DFT results

We ran r²SCAN on Y2MnCo3 (Pmna) and found that its total magnetic moment per atom is 1.04 μB per atom.
When Cr2Al (I4/mmm) is calculated with r²SCAN, the volume per atom is 13.4 Å^3/atom.
We ran r²SCAN on CaCu2Sn2 (C2/m) and found that its density ρ is 6.37 g/cm³, its energy above the convex hull of competing phases is -11 meV atom⁻¹, its E_coh is 3.62 eV atom⁻¹ and its density of states at the Fermi level is 0.34 per eV per atom.
When Ca3GeN (Pm-3m) is calculated with r²SCAN, the total magnetic moment per atom is 0.11 μB per atom.
We ran r²SCAN on UTiO4 (C2/c) and found that its heat of formation is -3.48 eV atom⁻¹.
We ran r²SCAN on BaC6 (R-3m) and found that its heat of formation is -0.14 eV atom⁻¹.
When LiReF5 (P-1) is calculated with r²SCAN, the total magnetic moment per atom is 0.00 μB per atom.
When MnScAlO4 (R3m) is calculated with r2SCAN+U+rVV10, the highest magnetic moment on any atom is 3.96 μB, the volume magnetization μ0M is 0.00 T and the lowest energy among non-FM spin configurations, referenced to FM is -117 meV per magnetic atom.
We ran PBE on YAu3 (P63/mmc) and found that its volume per atom is 20.4 Å^3/atom.
We ran PBE on LiB2H7 (C2) and found that its volume per atom is 9.6 Å^3/atom.
We ran HSE06 on K2MnS2 (Ibam) and found that its computed minimum vertical gap between the valence and conduction bands is 3.63 eV and its density ρ is 2.40 g/cm³.
We ran DD-r2SCANH with spin-orbit coupling on CdHfN2 (P3m1) and found that its difference between the lowest direct and fundamental band gaps (E_dir − Eg) in DD-r2SCANH is 0.00 eV.
We ran r²SCAN on Mg2Mn4Fe5Ge9 (Cmm2) and found that its density ρ is 7.00 g/cm³, its energy above the convex hull of competing phases is 79 meV atom⁻¹, its E_coh is 3.80 eV atom⁻¹ and its density of states at the Fermi level is 0.29 per eV per atom.
We ran r²SCAN on Rb2CrTe2 (Ibam) and found that its volume per atom is 40.0 Å^3/atom.
When Cs2NiMnCl6 (P4/mmm) is calculated with r2SCAN+U+rVV10, the volume per atom is 25.0 Å^3/atom.
When ZrCo2Al5 (I4/mmm) is calculated with r²SCAN, the highest magnetic moment on any atom is 0.28 μB, the volume magnetization μ0M is 0.05 T, the absolute DOS spin polarization at EF is 18 % and the lowest energy among non-FM spin configurations, referenced to FM is 3 meV per magnetic atom.
We ran r²SCAN on Pb5Ge3O11 (P-6) and found that its heat of formation is -1.56 eV atom⁻¹.
We ran PBE0 on Rb2HfF6 (I4/m) and found that its computed minimum vertical gap between the valence and conduction bands is 9.56 eV, its density ρ is 3.64 g/cm³ and its energy above the convex hull of competing phases is 21 meV atom⁻¹.
We ran HSE06 on NaLiSiO3 (Cc) and found that its volume per atom is 11.2 Å^3/atom.
When La3Pt4 (I-43d) is calculated with PBE, the volume per atom is 24.6 Å^3/atom.
We ran HSE06 on Li3TcO5 (Cc) and found that its computed E_gap is 3.08 eV.
We ran r²SCAN on Np3Ga8 (P6/mmm) and found that its total magnetic moment per atom is 1.23 μB per atom.
We ran r²SCAN on Rb3FeO5 (I4/mcm) and found that its density ρ is 3.81 g/cm³ and its E_coh is 3.74 eV atom⁻¹.
We ran r²SCAN on Cs3In6Cl (Pm-3m) and found that its heat of formation is -0.59 eV atom⁻¹.
When Ba2ScVO6 (Cmc21) is calculated with r2SCAN+rVV10, the volume per atom is 16.6 Å^3/atom.
When Cs2CoCrO4 (I-4) is calculated with r2SCAN+rVV10, the density ρ is 5.23 g/cm³ and the E_coh is 4.54 eV atom⁻¹.
When Be3(SO4)2Cl2 (Fdd2) is calculated with HSE06, the volume per atom is 16.5 Å^3/atom.
We ran PBE on HfTaOs2 (Fm-3m) and found that its total magnetic moment per atom is 0.00 μB per atom.
When K2SnAs2S6 (P-3) is calculated with r2SCAN+rVV10, the heat of formation is -0.74 eV atom⁻¹.
When Ba3(BO3)As (P63/mmc) is calculated with PBE, the density ρ is 4.84 g/cm³ and the E_coh is 5.33 eV atom⁻¹.
We ran r²SCAN on UO3 (Cmcm) and found that its density ρ is 5.92 g/cm³, its energy above the convex hull of competing phases is 35 meV atom⁻¹ and its E_coh is 6.68 eV atom⁻¹. Experimentally, UO3 (γ) has a density of 8.02 g/cm³.
We ran evGW0 on RbSrCaCl5 (Ima2) and found that its computed E_gap is 9.14 eV.